First-principles data

Compound & Space group & System & Method & Remark & Effective mass of electrons [m_e] \\
\hline
monoclinic CsTaAs$_2$O$_8$ & C2/m & - & mTASK & - & 1.00 \\
rhombohedral MgCd$_2$HgTe$_4$ & R3m & - & WC & - & 0.05 \\
monoclinic Y$_2$BiCu$_3$O$_6$ & C2/m & - & DFT (PBEsol) & - & 2.01 \\
monoclinic Cs$_3$KAg$_2$SbAs & Pm & - & optB86b-vdW & doubtful & 0.46 \\
monoclinic CoSeBr & C2/m & atomically thin sheet, 4 monolayers & r2SCAN+rVV10 & doubtful & 0.44 \\
monoclinic Cu$_4$Zr$_2$TeS$_5$ & Cm & - & r2SCAN meta-GGA & doubtful: the gap is so narrow that the bands may be inverted & 0.56 \\
monoclinic PtI$_3$ & C2/c & - & r2SCAN meta-GGA & - & 0.40 \\
monoclinic YAlNb$_2$O$_8$ & C2 & - & r2SCAN meta-GGA & doubtful: two programs disagree under PBEsol & 2.85 \\
orthorhombic In$_2$GaAl$_2$As$_5$ & Imm2 & - & DFT (PBEsol) & - & 0.04 \\
tetragonal Ba$_5$S$_4$Te & I4/m & - & r2SCAN meta-GGA & doubtful & 0.44 \\
ReK2RbO4 & I-4, tetragonal & - & DFT (PBEsol) & doubtful & 2.65 \\
Cs2InCrI5Cl & I4mm & - & r2SCAN meta-GGA & not the ground state & 0.33 \\
monoclinic Zn$_3$Se$_2$Te & Cc & - & DFT (PBEsol) & - & 0.09 \\
monoclinic BeZnS$_2$ & Cm & - & r2SCAN meta-GGA & - & 0.40 \\
MgHg3SeTe3 & Pmm2 & - & HSEsol & - & 0.05 \\
tetragonal RbMgSb & P4/nmm & - & DFT (PBEsol) & - & 0.28 \\
monoclinic Ba$_6$PtS$_5$ & C2/m & - & rev-vdW-DF2 & doubtful & 1.13 \\
monoclinic RuSeTe & P2$_1$/c & - & r2SCAN meta-GGA & - & 0.80 \\
CaPdSeO6 & P312 & - & HISS & - & 2.85 \\
2H-WTe2 & P63/mmc & sheet, 1 layer & rev-vdW-DF2 & - & 0.32 \\
monoclinic Hf$_3$ZrCl$_8$ & Cm & - & optB88-vdW & doubtful & 0.63 \\
cubic K$_4$ICl$_3$ & Pm$\bar{3}$m & - & DFT (PBEsol) & - & 0.41 \\
tetragonal BaCaTe$_4$ & P4/nbm & - & r2SCAN meta-GGA & - & 0.43 \\
monoclinic Ba$_2$SiTeS$_3$ & Cc & - & TASK & - & 0.80 \\